Simulation summary

PET-OMat-S (machine-learned potential) predicts that a neutral Be vacancy in tetragonal KBe4As3 (P4/mmm) (32-atom cell, chemical potentials of the pure elements) has an E_form of 0.77 eV.
vdW-DF-C09 gives the (0 1 0) face of orthorhombic Mg5VRh6 (Cmmm) (thickness t = 12.9 Å) (remark: doubtful: it includes the strain energy of another functional's geometry) a specific surface energy of 1.79 J/m2.
r²SCAN predicts that the (1 0 0) face of orthorhombic Ca2Ir2Ni (Immm) (thickness t = 4.3 Å) has an average nearest-neighbour interatomic distance of 2.579 Å, a slab thickness d between the centres of the outermost atoms of 3.350 Å and a closest atom–atom distance of 2.336 Å.
GGA-PBEsol predicts that the (1 0 1) face of tetragonal WNi4 (I4/m) (thickness t = 9.0 Å) has a density of electronic states g(E) within roughly 0.2 eV on either side of the Fermi level of 0.924 states/eV per atom.
HSE predicts that As substituting for N (site 2 of 6) in ScGa5N6 (P3m1) (1 in 18) has a unit cell dimension a of 3.266 Å, a lattice constant c of 15.98 Å, an average nearest-neighbor distance at the 4-coordinate dopant site of 2.421 Å and an atomic volume change ΔΩ/Ω0 of 3.663 %.
MS-PBEl predicts that monoclinic ZrTiSb2 (P21) (remark: doubtful: it includes the strain energy of another functional's geometry) has a formation energy from the elements of -0.67 eV atom⁻¹.
r²SCAN gives a Re atom occupying a W lattice site in tetragonal tungsten hemiboride (W2B) (I4/mcm) (on 1 of 16 sublattice sites) a density of electronic states g(E) within roughly 0.4 eV on either side of the Fermi level of 0.511 states/eV per atom.
HSE gives the (1 1 0) face of Heusler ScCu2Ga (thickness t = 6.5 Å) a work function φ of 4.04 eV.
r²SCAN predicts that a K atom occupying a Rb lattice site in monoclinic Rb2PdCl4F2 (C2/m) (on 1 of 8 sublattice sites) has a unit cell dimension a of 11.75 Å, a unit cell dimension b of 6.796 Å, a lattice constant c of 6.921 Å, an average distance from the dopant site to its nearest neighbor of 2.769 Å and an atomic volume change ΔΩ/Ω0 of -0.939 %.
BLYP gives neutral interstitial B in monoclinic TaWSi4 (C2/m) (supercell of 36 atoms) a density of electronic states g(E) within roughly 0.4 eV on either side of the Fermi level of 0.215 states/eV per atom.
WC gives the (0 0 1) face of orthorhombic dilead trioxide (Pb2O3) (Pnma) (thickness t = 11.7 Å) (remark: doubtful: it includes the strain energy of another functional's geometry) a specific surface energy of 0.85 J/m2.
GGA-PBEsol predicts that tetragonal Ir5ZnAl4 (P4/mmm) has a C33 of 400.1 GPa, a C44 of 139.5 GPa, a ν (Hill average) of 0.271, a polycrystalline longitudinal elastic wave velocity vl of 5.465 km/s, a transverse elastic wave velocity in the polycrystal of 3.061 km/s and a ΘD (elastic) of 427.7 K.